HSE06 gives potassium difluorodioxoiodate (KIO₂F₂) in P4̄2₁m a calculated lowest direct bandgap of 5.79 eV.
r2SCAN+D4 predicts that AsTe₂O₆F in Pmn2₁ has a calculated lowest direct bandgap of 3.74 eV.
HSE06 gives Cs₂SbO₂(AsO₄) in P2₁/m a calculated lowest direct bandgap of 4.64 eV.
HSE06 gives GeF2·H2O in P21 a calculated lowest direct bandgap of 5.66 eV.
r2SCAN+U predicts that LiNi₂FeO₆ in R3̄ has a calculated lowest direct bandgap of 1.36 eV.
r2SCAN predicts that CsAs in P6₃/mmc has a calculated lowest direct bandgap of 0.71 eV.
r2SCAN gives Rb2LiCuI4 in I-42m a calculated lowest direct bandgap of 3.10 eV.
HSE06 predicts that strontium sulphate (SrSO₄) in P2₁/c has a calculated lowest direct bandgap of 8.13 eV.
HSE06 gives half-Heusler TiPtGe a calculated lowest direct bandgap of 2.55 eV.
HSE06 gives SrPbS₂ in I4₁/amd a calculated lowest direct bandgap of 2.26 eV and a calculated Eg (with SOC) of 1.57 eV.
HSE06 gives NaCuCO3 in Pnma a calculated lowest direct bandgap of 3.18 eV.
HSE06 predicts that SrCaNH in R3m has a calculated lowest direct bandgap of 2.83 eV.
HSE06 predicts that MgZn(OH)₄ in P3̄m1 has a calculated lowest direct bandgap of 5.02 eV.
HSE06 predicts that Cs₂PbBi₂Te₅ in R3̄m has a calculated lowest direct bandgap of 1.35 eV.
When TlS (TlS II, α-NaFeO2 type, R-3m) is measured, the optical gap is 1.0 eV (298 K, metastable high-pressure phase, measured at ambient pressure; approximate, ±0.1 eV, optical absorption). HSE06 predicts that tetragonal TlS in I4/mcm has a calculated lowest direct bandgap of 1.58 eV.
r2SCAN predicts that high-temperature tetragonal niobium oxide phosphate has a calculated lowest direct bandgap of 3.58 eV.
HSE06 predicts that ilmenite-type calcium metaplumbate has a calculated lowest direct bandgap of 3.18 eV, a ρ of 6.83 g/cm^3 and a signed distance to the hull of all other phases (positive above) of -20 meV atom⁻¹.
r2SCAN predicts that Cs₃GaWO₆ in P1 (non-spin-polarized) has a calculated lowest direct bandgap of 4.04 eV.
HSE06 predicts that LiLaO2 in P21/c has a calculated lowest direct bandgap of 5.47 eV.
HSE06 gives TlAlO2 in Pnma a calculated lowest direct bandgap of 3.75 eV.
r2SCAN gives CsNaAc₂O₄ in P3m1 a calculated lowest direct bandgap of 3.48 eV.
HSE06 predicts that hexagonal caesium tetrafluoroaluminate in P6̄2m has a calculated lowest direct bandgap of 9.22 eV, a ρ of 3.97 g/cm^3 and a signed distance to the hull of all other phases (positive above) of -10 meV atom⁻¹.
HSE06 gives Rb₃HfSbS₂ in Cm a calculated lowest direct bandgap of 0.73 eV.
HSE06 gives NaTlO in R3̄m a calculated lowest direct bandgap of 2.35 eV, a ρ of 6.97 g/cm^3 and a signed distance to the hull of all other phases (positive above) of 56 meV atom⁻¹.